r2SCAN run on Y3ONS2 (C2/m) finished: bulk over shear modulus = 1.73, longitudinal sound speed = 6.02 km/s, transverse sound speed = 3.44 km/s, mean sound speed = 3.82 km/s, Debye temperature = 423 K, minimum lattice thermal conductivity = 0.99 W/(m K)
r2SCAN run on NdZn11 (I41/amd) (remark: metallic, and in good metals electrons carry most of the heat) finished: bulk over shear modulus = 1.64, longitudinal sound speed = 4.72 km/s, transverse sound speed = 2.74 km/s, mean sound speed = 3.04 km/s, Debye temperature = 363 K, minimum lattice thermal conductivity = 0.91 W/(m K)
r2SCAN run on Zn2SiS4 (#121) finished: bulk over shear modulus = 1.76, longitudinal sound speed = 5.21 km/s, transverse sound speed = 2.96 km/s, mean sound speed = 3.29 km/s, Debye temperature = 357 K, minimum lattice thermal conductivity = 0.82 W/(m K)
r2SCAN run on HfZr2Se4 (C2/m) (remark: metallic, and in good metals electrons carry most of the heat) finished: bulk over shear modulus = 1.90, longitudinal sound speed = 4.36 km/s, transverse sound speed = 2.43 km/s, mean sound speed = 2.70 km/s, Debye temperature = 285 K, minimum lattice thermal conductivity = 0.64 W/(m K)